Computed values

We ran HSE06 on V_O defect in the interface region of a-ZrO₂ on a-Al₂O₃ (1.9 Å into the amorphous Al2O3 from interface 1, total charge 0, reaction: the O vacancy + H2 → 2 H on its cations) (remark: one path at one site in one model; not checked against measurements) and found that its forward barrier is 1.21 eV, its reverse barrier is 2.40 eV and its reaction energy (final less initial state) is -1.19 eV.
We ran r²SCAN ΔSCF on HSE06 geometries on a Ga atom (bonded to 4 O at 1.80 to 1.94 Å; bonded to the added O; 5.4 Å into the amorphous InGaZnO4 from the interface) at interstitial O (charge 0; 5.3 Å into the amorphous InGaZnO4 from the interface) in a stack of amorphous Al2O3 on amorphous InGaZnO4 (remark: atoms' shifts narrowly missed their lab check; one small model of the interface; includes a wider rearrangement of the stack) and found that its core-level Ga 2p binding-energy shift (relative to the same atom without the defect) is 0.13 eV.
When Li_Al-Hf_Al in aluminium nitride (charge +1, spin 1, about Cs symmetry, nucleus: Hf with 5 N at 1.99 to 2.82 Å, part of the defect, 4.43 Å from the atom with the most spin) is calculated with HSE06 (remark: the isotropic part lacks core polarization), the isotropic ¹⁷⁷Hf hyperfine coupling a is -0.05 MHz and the axial ¹⁷⁷Hf hyperfine coupling b (A∥ = a + 2b) is 0.49 MHz.
When decohesion at a (0001) layer of interstitial hydrogen atoms in carborundum (P6₃mc, #186) (polytype 4H, 6.1 H per nm² (1 per 2 primitive 2D cells), no net charge, cleavage between atomic planes spaced 1.89 Å, one face Si-terminated, the other C-terminated) is calculated with r2SCAN, the largest atomic magnetic moment (at a rigid opening of 0.9 Å) is 0.08 μB, the largest atomic magnetic moment (at a rigid opening of 1.4 Å) is 0.28 μB and the largest atomic magnetic moment (at a rigid opening of 2.2 Å) is 0.40 μB.